Q: What does r²SCAN+rVV10 give for the band of the Mo-O stretch of O bonded to Mo (one mode per cell) at the reacting site after the step O-MoOCl3* + NH3 → O-MoOCl2(NH2)* + HCl (earlier: MoOCl4 binds at O-H and loses Cl as HCl) on (101)-oriented alpha-cristobalite SiO2 with 4.9 Q3 Si-OH surface sites per nm² (cell covering 1.6 square nanometres) (remark: not checked against measurements; the product may have lower forms)?
A: The per-cell infrared absorption intensity for light polarized normal to the surface is 0.3 km/mol.